First-principles data

| formula | space group | system | functional | result | measured |
|---|---|---|---|---|---|
| BaPbTe2 | R-3m | - | r²SCAN+rVV10 | theoretical density 6.42 g/cm^3; decomposition energy (negative if stable) 33 meV per atom; atomization energy per atom 3.83 eV atom⁻¹ | - |
| Mn3Os | P4/mmm | - | r²SCAN | theoretical density 10.65 g/cm^3; atomization energy per atom 4.53 eV atom⁻¹; N(EF) 0.58 per eV per atom | - |
| hexagonal Sc₅CuAs₃ (scandium copper arsenide) | P6₃/mcm | - | GGA-PBE | theoretical density 5.13 g/cm^3; decomposition energy (negative if stable) 98 meV per atom; atomization energy per atom 4.59 eV atom⁻¹; N(EF) 0.91 per eV per atom | - |
| Y12Ni2Zn5 | Immm | - | r²SCAN | theoretical density 5.18 g/cm^3; decomposition energy (negative if stable) 62 meV per atom; atomization energy per atom 3.71 eV atom⁻¹; N(EF) 0.45 per eV per atom | - |
| monoclinic Ga₂SO₂(SO₄)₂F₂ | C2 | - | r²SCAN+rVV10 | theoretical density 3.15 g/cm^3; atomization energy per atom 4.40 eV atom⁻¹ | - |
| rhombohedral YScO₃ (yttrium scandium oxide) | R-3 | - | GGA-PBE | theoretical density 4.56 g/cm^3; decomposition energy (negative if stable) 62 meV per atom; atomization energy per atom 7.04 eV atom⁻¹ | YScO3 (perovskite, Pnma): density = 4.931 g/cm³ (from unit-cell volume) |
| CdZnTe2 | R3m | - | r²SCAN+D3 | theoretical density 5.75 g/cm^3; decomposition energy (negative if stable) 22 meV per atom | - |
| triclinic CsAgHg₂I₆ (cesium silver mercury iodide) | P1 | ISPIN = 1 | r²SCAN+rVV10 | theoretical density 5.71 g/cm^3; atomization energy per atom 2.04 eV atom⁻¹ | - |
| SrRu2P2 | I4/mmm | - | r²SCAN | theoretical density 6.34 g/cm^3; atomization energy per atom 5.28 eV atom⁻¹; N(EF) 0.31 per eV per atom | - |
| orthorhombic intermetallic LaPtAl₂ | Cmcm | - | GGA-PBE | theoretical density 7.51 g/cm^3; decomposition energy (negative if stable) -24 meV per atom; atomization energy per atom 5.09 eV atom⁻¹; N(EF) 0.47 per eV per atom | - |
| rhombohedral ordered FeTe₁.₅Se₀.₅ | R-3 | - | r²SCAN | theoretical density 7.19 g/cm^3; decomposition energy (negative if stable) 129 meV per atom; atomization energy per atom 3.16 eV atom⁻¹; N(EF) 0.41 per eV per atom | - |
| hexagonal intermetallic BaCu | P6₃/mmc | - | r²SCAN | theoretical density 4.65 g/cm^3; atomization energy per atom 3.01 eV atom⁻¹; N(EF) 0.525 per eV per atom | - |
| monoclinic LaPI | P2₁/c | - | r²SCAN+rVV10 | theoretical density 5.41 g/cm^3; decomposition energy (negative if stable) 43 meV per atom; atomization energy per atom 4.65 eV atom⁻¹ | - |
| cubic Cs₂LiFe(CN)₆ | Fm-3m | - | r²SCAN | theoretical density 2.76 g/cm^3; decomposition energy (negative if stable) 115 meV per atom; atomization energy per atom 5.33 eV atom⁻¹ | - |
| orthorhombic CsKTe₃ (cesium potassium telluride) | Pmmm | - | GGA-PBE | theoretical density 4.36 g/cm^3; atomization energy per atom 2.49 eV atom⁻¹ | - |
| tetragonal La₂AsTe | I4₁/amd | - | r²SCAN | theoretical density 6.23 g/cm^3; decomposition energy (negative if stable) -25 meV per atom; atomization energy per atom 5.11 eV atom⁻¹; N(EF) 0.43 per eV per atom | - |
| tetragonal intermetallic Hf₂Pt₂Sn | P4/mbm | - | GGA-PBE | theoretical density 14.67 g/cm^3; atomization energy per atom 6.32 eV atom⁻¹; N(EF) 0.43 per eV per atom | - |
| Rb2Pt3Se4 | Fmmm | - | r²SCAN+rVV10 | theoretical density 7.41 g/cm^3; decomposition energy (negative if stable) 14 meV per atom; atomization energy per atom 4.19 eV atom⁻¹ | - |
| PH4Cl3 | Cm | no spin | r²SCAN+D4 | theoretical density 1.72 g/cm^3 | - |
| cubic intermetallic Zr₂TiPb | Fm-3m | - | GGA-PBE | theoretical density 8.28 g/cm^3; atomization energy per atom 5.14 eV atom⁻¹; N(EF) 0.50 per eV per atom | - |
| Sr2CuTeO6 | I4/m | - | r²SCAN | theoretical density 6.12 g/cm^3; decomposition energy (negative if stable) -5 meV per atom; atomization energy per atom 4.71 eV atom⁻¹ | - |
| CuSi2O5 | Imm2 | - | r²SCAN+rVV10 | theoretical density 2.94 g/cm^3; decomposition energy (negative if stable) 81 meV per atom; atomization energy per atom 5.91 eV atom⁻¹ | - |
| SrIr2Be2 | I4/mmm | - | GGA-PBE | theoretical density 10.02 g/cm^3; decomposition energy (negative if stable) 199 meV per atom; atomization energy per atom 4.99 eV atom⁻¹; N(EF) 0.35 per eV per atom | - |
| scheelite LuVO₄ | - | - | r²SCAN+rVV10 | theoretical density 7.17 g/cm^3; decomposition energy (negative if stable) -200 meV per atom; atomization energy per atom 6.77 eV atom⁻¹ | LuVO4 (zircon-type, I41/amd): density = 6.266 g/cm³ (single crystal, 296 K, X-ray density, single-crystal X-ray diffraction) |
| monoclinic Nb₂Br₇F₃ | C2 | - | vdW-DF-cx | theoretical density 3.81 g/cm^3 | - |
| hexagonal YPtGe (yttrium platinum germanide) | P6₃/mmc | - | r²SCAN | theoretical density 9.87 g/cm^3; decomposition energy (negative if stable) 73 meV per atom; atomization energy per atom 5.72 eV atom⁻¹; N(EF) 0.62 per eV per atom | - |
| LiTcO4 | Cmcm | - | r²SCAN | theoretical density 3.58 g/cm^3; decomposition energy (negative if stable) 6 meV per atom; atomization energy per atom 4.99 eV atom⁻¹ | - |
| cubic Mn₆ZnGaC₂ (manganese zinc gallium carbide) | Fm-3m | - | GGA-PBE | theoretical density 7.19 g/cm^3; decomposition energy (negative if stable) 22 meV per atom; atomization energy per atom 4.36 eV atom⁻¹; N(EF) 0.35 per eV per atom | - |
| Hf4TaNb3O18 | P1 | - | r²SCAN+rVV10 | theoretical density 9.12 g/cm^3; decomposition energy (negative if stable) -6 meV per atom; atomization energy per atom 7.50 eV atom⁻¹ | - |
| trigonal NaLaS₂ (sodium lanthanum sulfide) | P-3m1 | - | r²SCAN+rVV10 | theoretical density 3.62 g/cm^3; atomization energy per atom 4.92 eV atom⁻¹ | - |
| triclinic TiGeSe₃ | P-1 | - | r²SCAN+rVV10 | theoretical density 5.15 g/cm^3; atomization energy per atom 4.22 eV atom⁻¹ | - |
| Co5Ru6Ga9 | R-3m | - | GGA-PBE | theoretical density 9.68 g/cm^3; decomposition energy (negative if stable) 43 meV per atom; atomization energy per atom 4.68 eV atom⁻¹; N(EF) 0.80 per eV per atom | - |